DFT-HSE06 predicts that the S-Ni pair (S_Si–Ni_i) in diamond cubic elemental silicon (energetically preferred configuration in each charge state) has a transition level above valence band (+2/+1) of 0.47 eV, a pressure coefficient of the transition level's height above the valence band (+2/+1) of -1 meV/GPa and a pressure coefficient of the transition level's depth below the conduction band (+2/+1) of -17 meV/GPa.
HISS predicts that the Al-S pair (Al_Ge–S_Ge) in diamond-cubic germanium (N↑ − N↓ equivalent to 0 μB at q = +1 and 1 μB at q = 0) (remark: this method missed its lab check) has a transition level above valence band (+1/0) of 0.77 eV and a transition level below conduction band (+1/0) of 0.29 eV.
r2SCAN with HSE06 band edges gives a Co dopant on a Ga site (Co_Ga) in Ga3AlP4 (space group #215) (chemically ordered alloy) (remark: less sure for a partly filled d or f shell; a charge may not be stable; this method missed its lab check) a transition level above valence band (-1/-2) of 2.15 eV and a transition level below conduction band (-1/-2) of 0.14 eV.
DFT-HSE06 gives a Na dopant on a Zn site (Na_Zn) in dizinc stannate (Zn2SnO4) (space group #91) (Wyckoff 4a site, 6-fold coordinated by O, mean neighbour distance 2.12 Å) (remark: a lower state may be missing; a charge may not be stable; the carriers may be the host's own; the host's gap may be too narrow; not checked against measurements) a transition level above valence band (+1/0) of 0.46 eV and a transition level below conduction band (+1/0) of 2.85 eV.
DD-r2SCAN predicts that the N-Li pair (N_O–Li_i) in wurtzite zinc(II) oxide (space group #186) (energetically preferred configuration in each charge state) (remark: not checked against measurements) has a transition level above valence band (+1/0) of 1.35 eV, a pressure coefficient of the transition level's height above the valence band (+1/0) of -11 meV/GPa and a pressure coefficient of the transition level's depth below the conduction band (+1/0) of 26 meV/GPa.
DD-RSH-CAM gives an Er dopant on an Al site (Er_Al) in Al7BN8 (space group #8) (chemically ordered alloy, 4b site, 4 N neighbors, mean bond length 1.90 Å) (remark: the carriers may be the host's own; 4f levels left out) a transition level above valence band (+2/0) of 1.75 eV and a transition level below conduction band (+2/0) of 4.15 eV.
DFT-r2SCAN predicts that interstitial oxygen in amorphous InGaZnO4 quenched at 3 K/ps (at a site where it rests at charge 0 as a peroxide ion, with O bonded to Zn at 2.08 Å, Ga at 2.20 Å, Zn at 2.21 Å, and O bonded to Ga at 1.93 Å, In at 2.20 Å) (remark: a learned potential made the glass; not checked against measurements, and a related check on crystals missed; one site in one model; includes a lasting rearrangement of the glass) has a transition level above valence band (0/-2) of 0.42 eV.
DFT-HSE06 predicts that an Ir dopant on a Si site (Ir_Si) in silicon carbodiimide nitride (Si2CN4) (space group #41) (remark: spin-orbit coupling matters here, and is left out; less sure for a partly filled d or f shell; the carriers may be the host's own; a charge may not be stable; the host's gap may be too narrow) has a transition level above valence band (-2/-3) of 4.73 eV, a transition level below conduction band (-2/-3) of 1.05 eV, a transition level above valence band (-3/-4) of 5.41 eV and a transition level below conduction band (-3/-4) of 0.37 eV.
DD-r2SCAN gives the Zn-Cu pair (Zn_Al–Cu_i) in sapphire (aluminium oxide) (energetically preferred configuration in each charge state) (remark: not checked against measurements) a transition level above valence band (+1/0) of 4.58 eV, a pressure coefficient of the transition level's height above the valence band (+1/0) of 4 meV/GPa and a pressure coefficient of the transition level's depth below the conduction band (+1/0) of 46 meV/GPa.
G0W0@r2SCAN + r2SCAN relaxation energies predicts that a Rh dopant on a Pb site (Rh_Pb) in macedonite (lead titanium oxide) (remark: less sure for a partly filled d or f shell; a charge may not be stable; the host's gap is unsure; not converged with the cell's size; not checked against measurements) has a transition level above valence band (+2/+1) of 0.19 eV, a transition level above valence band (+1/0) of 1.30 eV and a transition level above valence band (0/-1) of 1.42 eV.
HISS predicts that the Ga-Zr pair (Ga_Si–Zr_Si) in alpha-quartz silicon dioxide (space group #154) (overall spin moment 2 μB when the defect charge is +1, 1 μB when it is 0, metastable arrangement when it is 0) (remark: it has rearranged away from the named sites; the same atoms are lower as another defect; this method missed its lab check) has a transition level above valence band (+1/0) of 1.12 eV and a transition level below conduction band (+1/0) of 7.85 eV.
DFT-HSE06 gives a F dopant on an O site (F_O) in hafnium zirconate (HfZrO4) (space group #7) (O site, 1 Hf + 2 Zr neighbours at a mean 2.11 Å, net moment 1 μB at charge 0 and 0 μB at charge -1) a transition level above valence band (0/-1) of 5.33 eV and a transition level below conduction band (0/-1) of 0.29 eV.
HISS predicts that the B-vacancy pair (B_Si–V_N) in β-trisilicon tetranitride (space group #176) (N site in a shell of 3 Si, mean radius 1.73 Å, charge states -1 and -2 with net moments of 1 μB and 0 μB respectively) (remark: one charge is never the lowest (negative U); the pair isn't bound at some charges; this method missed its lab check) has a transition level above valence band (-1/-2) of 5.18 eV and a transition level below conduction band (-1/-2) of 1.45 eV.
DFT-HSE06 gives the Na-Na pair (Na_Zn–Na_Zn) in sphalerite (zinc(II) sulfide) (energetically preferred configuration in each charge state) (remark: the pair may not be bound; not checked against measurements) a transition level above valence band (0/-2) of 1.04 eV, a pressure coefficient of the transition level's height above the valence band (0/-2) of 5 meV/GPa and a pressure coefficient of the transition level's depth below the conduction band (0/-2) of 58 meV/GPa.
DFT-r2SCAN gives the Be-vacancy pair (Be_In–V_P) in cubic indium(III) phosphide (space group #216) (energetically preferred configuration in each charge state) a transition level above valence band (+2/0) of 0.21 eV, a pressure coefficient of the transition level's height above the valence band (+2/0) of -104 meV/GPa and a pressure coefficient of the transition level's depth below the conduction band (+2/0) of 189 meV/GPa.
DD-RSH-CAM gives an Au interstitial defect (Au_i) in magnesium aluminum oxide spinel (remark: a lower state may be missing; spin-orbit coupling matters here, and is left out; less sure for a partly filled d or f shell; the carriers may be the host's own; a charge may not be stable; the host's gap may be too wide; this method missed its lab check) a transition level above valence band (+4/+3) of 1.69 eV and a transition level below conduction band (+4/+3) of 7.54 eV.